NH3* on Al/Cu-terminated θ-CuAl2(101) | detailed balance with unit sticking on r²SCAN+rVV10//rev-vdW-DF2 (remark: the same calculation in rev-vdW-DF2 missed its lab check on binding energies) | log10 of the desorption rate constant in s⁻¹ (200 °C) 5.6 | log10 of the desorption rate constant in s⁻¹ (300 °C) 7.2 | log10 of the desorption rate constant in s⁻¹ (400 °C) 8.4
Ga3AlP4 [P-43m], Li on Ga's site, an ordered alloy | r2SCAN | unpaired electrons (charge -1) 1 | unpaired electrons (charge -2) 0.0 | local moment on the Li atom (charge -1, in its PAW sphere) 0.02 μB
h-boron nitride, (Mg_B–B_N) defect complex, at the measured lattice, charge +3, atom: Mg with 3 N at 2.11 to 2.19 Å and 4 B at 2.36 to 2.57 Å, part of the defect | HSE06 ΔSCF on r²SCAN geometries (remark: such values missed their lab check, which had only other elements; the frozen core may make Mg's shifts 10 to 20% too large) | core-level Mg 2p binding-energy shift (relative to Mg on B's site at charge -1) 7.27 eV
In-Ga-Zn oxide (amorphous, 1:3:2 metal atomic ratio), nearest metal to an H on metal at an O vacancy holding one H (charge -1; with two electrons trapped on metals) | LAK ΔSCF on r²SCAN geometries (remark: not checked against measurements; a learned potential made the glass; some sites may ionize in a larger cell; some sites include a lasting rearrangement of the glass; most sites are probably less stable than at charge +1) | scatter (1σ) of the core-level Ga 2p binding-energy shift (over 15 sites where that is Ga) 0.21 eV